rev-vdW-DF2 gives the reaction Rh(acac)(CO)2* → Rh(CH3C(O)CHC(CH2)O)(CO)2* + H* on Rh(211) precovered with 11.2 H per nm² (1.78 nm² cell, acac: acetylacetonate) (remark: the barrier may be too high, as the path starts above the reactants' lowest state) a C-H distance in the transition state (breaking bond) of 1.47 Å, a magnitude of the transition state's imaginary frequency (rigid slab) of 874 cm-1, a net Bader charge on the adsorbate in the transition state of -0.55 e and a zero-point correction to the forward barrier of -0.16 eV.